Calculated properties

Crystal & Space group & Case & Functional & Remark & Result \\
\hline
W2Mo2S3Se5 & P3m1, trigonal & -0.75% biaxial strain in the (0001) plane & GFN1-xTB (tight binding) & - & strain-induced change in total energy 1.239 meV/atom; average in-plane stress (tensile positive) -1.452 GPa \\
ReTe2 (rhenium ditelluride) & Pa-3, cubic & +1.6% biaxial strain in the (110) plane, other dimensions held & CHGNet 0.3.0 (machine-learned potential) & - & strain-induced change in total energy 9.902 meV/atom; average in-plane stress (tensile positive) 4.257 GPa \\
α-zirconium monosilicide & Pnma, orthorhombic & -1.5% biaxial strain in the (001) plane & PET-OMat-S (machine-learned potential) & - & strain-induced change in total energy 7.572 meV/atom; average in-plane stress (tensile positive) -4.675 GPa \\
YInSc5N7 & Cm, monoclinic & +1% biaxial strain in the (001) plane & PET-OMAD-S (machine-learned potential) & - & strain-induced change in total energy 2.869 meV/atom; average in-plane stress (tensile positive) 3.852 GPa \\
tetradymite-type Sb2SeTe2 & R-3m, rhombohedral & -1.6% biaxial strain in the (0001) plane & PBE+D3(BJ) & - & strain-induced change in total energy 3.922 meV/atom; average in-plane stress (tensile positive) -1.333 GPa \\
ZrTi3O8 & Pm, monoclinic & +1% uniaxial strain along [100] & GGA-PBEsol & - & strain-induced change in total energy 0.199 meV/atom; stress along the uniaxial loading direction (positive for tension) 0.443 GPa \\
rhombohedral antimony & - & +1.5% biaxial strain in the (0001) plane & WC & - & strain-induced change in total energy 4.083 meV/atom; average in-plane stress (tensile positive) 1.405 GPa \\
cristobalite-type BPO4 & I-4 & -3% biaxial strain in the (001) plane & PBE+D3(BJ) & - & strain-induced change in total energy 5.204 meV/atom; average in-plane stress (tensile positive) -2.620 GPa \\
half-Heusler niobium iron antimonide & - & +6.75% shear strain between [001] and [110] & MS2 & - & strain-induced change in total energy 18.55 meV/atom; shear stress σ_s 5.157 GPa \\
gamma-silicon nitride & Fd-3m, cubic & +3.6% shear strain between [001] and [110] & GGA-PBE & - & strain-induced change in total energy 11.15 meV/atom; shear stress σ_s 11.75 GPa \\
Ge13Si3 & Cm, monoclinic & -0.5% uniaxial strain along [010] & GGA-PBE & - & strain-induced change in total energy 0.234 meV/atom; stress along the uniaxial loading direction (positive for tension) -0.619 GPa \\
In2PAs & P-4m2 & +1.2% shear strain between [110] and [001] & RPBE & - & strain-induced change in total energy 0.433 meV/atom; shear stress σ_s 0.404 GPa \\
MgZn4S5 & R3m, rhombohedral & -2.4% uniaxial strain along [11-20] & CHGNet 0.3.0 (machine-learned potential) & - & strain-induced change in total energy 2.258 meV/atom; stress along the uniaxial loading direction (positive for tension) -1.348 GPa \\
GeSi5N8 & I-4, tetragonal & -2% uniaxial strain along [110] & PET-MAD-S 1.6 (machine-learned potential) & - & strain-induced change in total energy 4.641 meV/atom; stress along the uniaxial loading direction (positive for tension) -7.588 GPa \\
CoWP & Pnma, orthorhombic & +5.4% shear strain between [001] and [100] & GGA-PBEsol & - & strain-induced change in total energy 15.31 meV/atom; shear stress σ_s 7.623 GPa \\
Pb2HfGeN4 & Cm, monoclinic & +3% uniaxial strain along [100], other dimensions held & MACE-MPA-0 (machine-learned potential) & - & strain-induced change in total energy 5.552 meV/atom; stress along the uniaxial loading direction (positive for tension) 3.425 GPa \\
Al2PAs & P-4m2, tetragonal & -1.2% biaxial strain in the (001) plane & GGA-PBE & - & strain-induced change in total energy 2.426 meV/atom; average in-plane stress (tensile positive) -1.466 GPa \\
Ba2ScTaO6 & Pmm2, orthorhombic & -1.5% uniaxial strain along [100] & GGA-PBEsol & - & strain-induced change in total energy 3.083 meV/atom; stress along the uniaxial loading direction (positive for tension) -4.595 GPa \\
wurtzite gallium(III) nitride & - & +0.8% biaxial strain in the (11-20) plane & GGA-PBEsol & - & strain-induced change in total energy 1.736 meV/atom; average in-plane stress (tensile positive) 3.050 GPa \\
Hf3W3C5 & Cm & +1.5% biaxial strain in the (001) plane, other dimensions held & PET-OMat-S (machine-learned potential) & - & strain-induced change in total energy 9.664 meV/atom; average in-plane stress (tensile positive) 8.254 GPa \\
VBC & P-6m2, hexagonal & +1.2% biaxial strain in the (11-20) plane & MACE-MPA-0 (machine-learned potential) & - & strain-induced change in total energy 3.641 meV/atom; average in-plane stress (tensile positive) 6.402 GPa \\
TiSiC2 & P63mc & -2% biaxial strain in the (0001) plane & PET-OMAD-S (machine-learned potential) & - & strain-induced change in total energy 10.20 meV/atom; average in-plane stress (tensile positive) -7.387 GPa \\
Ti5WC3 & Cm & +1.12% shear strain between [010] and [100] & PET-MAD-S 1.6 (machine-learned potential) & - & strain-induced change in total energy 0.613 meV/atom; shear stress σ_s 1.200 GPa \\
Mg2TiSnO6 & R3 & -3.6% biaxial strain in the (10-10) plane, other dimensions held & rigid-ion Morse (force field) & - & strain-induced change in total energy 35.58 meV/atom; average in-plane stress (tensile positive) -15.73 GPa \\
InGa3As4 & Cm, monoclinic & +1.6% biaxial strain in the (100) plane, other dimensions held & GGA-PBE & - & strain-induced change in total energy 5.424 meV/atom; average in-plane stress (tensile positive) 2.143 GPa \\
WSnSe4 & P-6m2, hexagonal & +1.2% biaxial strain in the (0001) plane & DFT-LDA & doubtful & strain-induced change in total energy 3.014 meV/atom \\
In2TeS & Ima2, orthorhombic & +2% uniaxial strain along [100], other dimensions held & MACE-MPA-0 (machine-learned potential) & doubtful: it relaxed to a cell whose proportions differ from the given one's by over 8% & strain-induced change in total energy 2.119 meV/atom; stress along the uniaxial loading direction (positive for tension) 1.040 GPa \\
WMoS2Se2 & Cm, monoclinic & +1% biaxial strain in the (100) plane, other dimensions held & GFN1-xTB (tight binding) & - & strain-induced change in total energy 2.197 meV/atom; average in-plane stress (tensile positive) 1.900 GPa \\
MgZnO2 & R-3m, rhombohedral & -2.4% uniaxial strain along [1-100], other dimensions held & rev-vdW-DF2 & - & strain-induced change in total energy 5.453 meV/atom; stress along the uniaxial loading direction (positive for tension) -7.516 GPa \\
Fe2RuPd2Ni3 & Pmm2, orthorhombic & +0.75% biaxial strain in the (010) plane & PET-OMat-S (machine-learned potential) & - & strain-induced change in total energy 1.113 meV/atom; average in-plane stress (tensile positive) 1.867 GPa \\
SiO2 (silicon dioxide) & Pna2_1, orthorhombic & +3.6% uniaxial strain along [010] & GGA-PBEsol & - & strain-induced change in total energy 2.164 meV/atom; stress along the uniaxial loading direction (positive for tension) 1.657 GPa \\
Ga3AlO6 & Cm, monoclinic & -2% uniaxial strain along [010] & GFN1-xTB (tight binding) & - & strain-induced change in total energy 2.554 meV/atom; stress along the uniaxial loading direction (positive for tension) -3.764 GPa \\